We ran LAK on MgHf2Zr in P4mm and found that its volume is 23.4 A^3/atom. We ran PET-OMAD-S+D3(BJ) (machine-learned potential) on BeZn2SeTe2 in Imm2 and found that its volume is 23.1 A^3/atom.